compound & symmetry & system & functional & volume per atom [Å3/atom] \\
\hline
Cd5HgSSe5 & P3m1 & - & LDA & 27 \\
orthorhombic SbNO & I2$_{1}$2$_{1}$2$_{1}$ & uniaxial strain ε = -1.5% along [001] & r2SCAN & 20 \\